Calculated properties

TiMoS4 (space group P-6m2), at 6 GPa | PBE+D3(BJ) | change in volume -8.494 %
hexagonal NbAl$_2$ intermetallic (space group P6/mmm) | PET-MAD-S 1.6 (machine-learned potential) | volume 16.1 Å³ per atom
cubic Li$_2$HgBi intermetallic (space group F$\bar{4}$3m) | AM05 | formation energy -0.27 eV per atom
W2S3Se, sheet, -1.5% uniaxial strain along a shortest lattice vector | GGA-PBE (remark: doubtful) | ionization potential 5.26 eV